Computed values

crystal, symmetry, method, remark, highest phonon wavenumber at q = 0 (without LO–TO splitting) [cm-1]
LaYCo6Sn4, P6/mmm, PET-OMat-S (machine-learned potential), without LO-TO splitting, 281